GaN, Rh replacing Ga (RhGa), charge 0, spin 1, about C3v symmetry, nucleus: Ga with 4 N at 1.94 to 1.96 Å, 3.22 Å from the atom with the most spin, mean of 3 alike | HSE06 (remark: the isotropic part lacks core polarization) | ⁶⁹Ga isotropic hyperfine coupling 17.5 MHz | Ga-69 dipolar hyperfine constant A_dip (A∥ = A_iso + 2A_dip) 1.30 MHz